Computed values

At the r²SCAN level, LaCu4GeP2 (P4/nmm, tetragonal) shows a 4s orbital population per Ge atom (occupied states) of 1.5, a Ge 4s-band center vs. EF (occupied states) of -9.45 eV, a 4p orbital population per Ge atom (occupied states) of 3.6, a Ge 4p-band center vs. EF (occupied states) of -3.56 eV, a 3p orbital population per P atom (occupied states) of 3.7 and a P 3p-band center vs. EF (occupied states) of -4.66 eV.

At the r2SCAN+U level, Sr2InNpO6 (P21/c, monoclinic) shows a 5s orbital population per In atom (occupied states) of 0.6, a mean energy of the filled indium 5s states measured from the valence band edge of -6.10 eV, a 5p orbital population per In atom (occupied states) of 0.7, a mean energy of the filled indium 5p states measured from the valence band edge of -4.26 eV, a 6d orbital population per Np atom (occupied states) of 1.7 and a mean energy of the filled neptunium 6d states measured from the valence band edge of -4.00 eV.

At the r2SCAN+rVV10 level, Y2SnTe (R-3m, rhombohedral) shows a 5s orbital population per Te atom (occupied states) of 1.7, a Te 5s-band center vs. EF (occupied states) of -12.05 eV, a 5p orbital population per Te atom (occupied states) of 4.6 and a Te 5p-band center vs. EF (occupied states) of -3.72 eV.

At the r²SCAN level, Ni6PdCu5 (Immm, orthorhombic) shows a 3d orbital population per Ni atom (occupied states) of 8.9, a Ni 3d-band center vs. EF (occupied states) of -1.64 eV, a 4d orbital population per Pd atom (occupied states) of 9.3, a Pd 4d-band center vs. EF (occupied states) of -3.69 eV, a 3d orbital population per Cu atom (occupied states) of 9.7 and a Cu 3d-band center vs. EF (occupied states) of -2.99 eV.

At the r2SCAN+rVV10 level, C26H36NiO4P2 (P-1, triclinic) shows a 3d orbital population per Ni atom (occupied states) of 8.4, a mean energy of the filled nickel 3d states measured from the valence band edge of -2.12 eV, a 1s orbital population per H atom (occupied states) of 0.6, a mean energy of the filled hydrogen 1s states measured from the valence band edge of -6.49 eV, a 2p orbital population per C atom (occupied states) of 2.9 and a mean energy of the filled carbon 2p states measured from the valence band edge of -5.98 eV.

At the r²SCAN level, Ta3Ru4Sn (Pmmm, orthorhombic) shows a 5p orbital population per Sn atom (occupied states) of 2.7 and a Sn 5p-band center vs. EF (occupied states) of -4.75 eV.

At the r2SCAN+rVV10 level, C9H14N2O2S2 (P-1) shows a 2p orbital population per C atom (occupied states) of 2.6, a mean energy of the filled carbon 2p states measured from the valence band edge of -5.92 eV, a 1s orbital population per H atom (occupied states) of 0.6, a mean energy of the filled hydrogen 1s states measured from the valence band edge of -5.74 eV, a 2p orbital population per O atom (occupied states) of 4.3 and a mean energy of the filled oxygen 2p states measured from the valence band edge of -4.75 eV.

According to r2SCAN+rVV10, Na2MoO2F4·H2O (P212121, orthorhombic) has a 4d orbital population per Mo atom (occupied states) of 3.2, a mean energy of the filled molybdenum 4d states measured from the valence band edge of -3.77 eV, a 2p orbital population per O atom (occupied states) of 4.7, a mean energy of the filled oxygen 2p states measured from the valence band edge of -1.81 eV, a 1s orbital population per H atom (occupied states) of 0.3 and a mean energy of the filled hydrogen 1s states measured from the valence band edge of -5.58 eV.

At the r²SCAN level, TbYO2Te (P21/m, monoclinic) shows a 5s orbital population per Te atom (occupied states) of 1.7, a mean energy of the filled tellurium 5s states measured from the valence band edge of -10.42 eV, a 5p orbital population per Te atom (occupied states) of 4.8 and a mean energy of the filled tellurium 5p states measured from the valence band edge of -1.86 eV.

At the r²SCAN level, Cu12GeSi3 (P4/mmm) shows a 3d orbital population per Cu atom (occupied states) of 9.7, a Cu 3d-band center vs. EF (occupied states) of -3.65 eV, a 4s orbital population per Ge atom (occupied states) of 1.6, a Ge 4s-band center vs. EF (occupied states) of -9.12 eV, a 4p orbital population per Ge atom (occupied states) of 3.4 and a Ge 4p-band center vs. EF (occupied states) of -4.32 eV.

At the r²SCAN level, TiAlGe (Cmcm) shows a 4p orbital population per Ge atom (occupied states) of 2.8 and a Ge 4p-band center vs. EF (occupied states) of -3.81 eV.

According to r²SCAN, BaIr4In6 (I-42m) has a 5p orbital population per In atom (occupied states) of 1.9 and an In 5p-band center vs. EF (occupied states) of -2.98 eV.

According to r²SCAN, ErPtZn (Pnma) has a 5d orbital population per Er atom (occupied states) of 2.3, an Er 5d-band center vs. EF (occupied states) of -2.95 eV, a 5d orbital population per Pt atom (occupied states) of 9.1, a Pt 5d-band center vs. EF (occupied states) of -3.68 eV, a 3d orbital population per Zn atom (occupied states) of 10 and a Zn 3d-band center vs. EF (occupied states) of -7.38 eV.

According to r²SCAN, CaFeOSe (Pnma, orthorhombic) has a 3d orbital population per Fe atom (occupied states) of 6.3, a mean energy of the filled iron 3d states measured from the valence band edge of -2.93 eV, a 2p orbital population per O atom (occupied states) of 5.3, a mean energy of the filled oxygen 2p states measured from the valence band edge of -4.92 eV, a 4p orbital population per Se atom (occupied states) of 5.2 and a mean energy of the filled selenium 4p states measured from the valence band edge of -3.14 eV.

According to r²SCAN, BaMg2Ag4Zn (R-3m, rhombohedral) has a 5p orbital population per Ba atom (occupied states) of 6.0, a Ba 5p-band center vs. EF (occupied states) of -14.05 eV, a 4d orbital population per Ag atom (occupied states) of 9.9, an Ag 4d-band center vs. EF (occupied states) of -5.20 eV, a 3d orbital population per Zn atom (occupied states) of 10 and a Zn 3d-band center vs. EF (occupied states) of -7.69 eV.

According to r²SCAN, calcium selenite (CaSeO3) (P21/c, monoclinic) has a 4p orbital population per Se atom (occupied states) of 2.1, a mean energy of the filled selenium 4p states measured from the valence band edge of -4.79 eV, a 2p orbital population per O atom (occupied states) of 5.0 and a mean energy of the filled oxygen 2p states measured from the valence band edge of -2.54 eV.

According to r²SCAN, K2EuNb6F18 (R-3, rhombohedral) has a 4d orbital population per Nb atom (occupied states) of 3.2, a mean energy of the filled niobium 4d states measured from the valence band edge of -4.79 eV, a 2p orbital population per F atom (occupied states) of 5.6 and a mean energy of the filled fluorine 2p states measured from the valence band edge of -8.06 eV.

At the r²SCAN level, Ti3CuGa2 (Cmmm) shows a 4p orbital population per Ga atom (occupied states) of 2.6 and a Ga 4p-band center vs. EF (occupied states) of -3.01 eV.

According to r2SCAN+rVV10, manganese tetrathiomolybdate (MnMoS4) (Cmm2, orthorhombic) has a 3d orbital population per Mn atom (occupied states) of 5.6, a mean energy of the filled manganese 3d states measured from the valence band edge of -3.05 eV, a 4d orbital population per Mo atom (occupied states) of 5.1, a mean energy of the filled molybdenum 4d states measured from the valence band edge of -3.97 eV, a 3p orbital population per S atom (occupied states) of 4.3 and a mean energy of the filled sulfur 3p states measured from the valence band edge of -4.06 eV.

According to r²SCAN, La2Pt4ZnGe3 (P-4m2, tetragonal) has a 3d orbital population per Zn atom (occupied states) of 10, a Zn 3d-band center vs. EF (occupied states) of -7.53 eV, a 4s orbital population per Ge atom (occupied states) of 1.4, a Ge 4s-band center vs. EF (occupied states) of -9.25 eV, a 4p orbital population per Ge atom (occupied states) of 2.9 and a Ge 4p-band center vs. EF (occupied states) of -3.72 eV.

According to r2SCAN+U, Ba3GdFe2O9 (P3m1) has a 5p orbital population per Ba atom (occupied states) of 5.9, a mean energy of the filled barium 5p states measured from the valence band edge of -11.53 eV, a 5d orbital population per Gd atom (occupied states) of 1.4, a mean energy of the filled gadolinium 5d states measured from the valence band edge of -3.38 eV, a 4f orbital population per Gd atom (occupied states) of 7.1 and a mean energy of the filled gadolinium 4f states measured from the valence band edge of -2.76 eV.

According to r²SCAN, CaLa2Cu4Si4 (Immm, orthorhombic) has a 3p orbital population per Si atom (occupied states) of 3.4 and a Si 3p-band center vs. EF (occupied states) of -2.61 eV.

At the r²SCAN level, Ca2CePaP4 (P2/m) shows a 3p orbital population per P atom (occupied states) of 4.1 and a P 3p-band center vs. EF (occupied states) of -2.36 eV.

At the r²SCAN level, ScNbFe4 (F-43m, cubic) shows a 3d orbital population per Sc atom (occupied states) of 1.9, a Sc 3d-band center vs. EF (occupied states) of -2.14 eV, a 4d orbital population per Nb atom (occupied states) of 4.3, a Nb 4d-band center vs. EF (occupied states) of -2.52 eV, a 3d orbital population per Fe atom (occupied states) of 6.8 and a Fe 3d-band center vs. EF (occupied states) of -2.60 eV.